DFT results

[r²SCAN] (110)-oriented Ag2SiTe2Se surface (space group Cmc21, #36): surface energy = 0.20 J/m²
[r²SCAN] Al3Ru2Ni (space group Cmmm, #65): net spin moment = 0.00 Bohr magnetons per atom